crystal, symmetry, method, remark, net spin moment [μ_B/atom]
AlF3, Pm-3m, r2SCAN+rVV10, -, 0.00
IrAl2Si2, C2/m, DFT (r2SCAN), -, 0.00
Mn7Si3O14, P21, DFT (r2SCAN), -, 0.00
La-Zn-Al compound La2Zn15Al2, R-3m, DFT (r2SCAN), -, 0.00
PbMn2O6 (lead manganese oxide), P-31m, r2SCAN+U, -, 0.00
Ba3GaO5, Pnma, DFT (r2SCAN), the magnetic order is undecided, 0.11
HfVSi (hafnium vanadium silicide), P4/nmm, DFT (r2SCAN), -, 0.00
Mn2Ti3O8 (manganese titanium oxide), C2/m, r2SCAN+U, -, 0.00
NdBiAl2O6 (neodymium bismuth aluminum oxide), Imm2, r2SCAN+rVV10, 4f moments left out, 0.00
Li-Ca compound Li4Ca3, I4/mmm, vdW-DF-cx, -, 0.00
MnZr4(PO4)6, R-3, DFT (r2SCAN), the magnetic order is undecided, 0.14
half-Heusler MgNiSb, F-43m, DFT (PBEsol), -, 0.00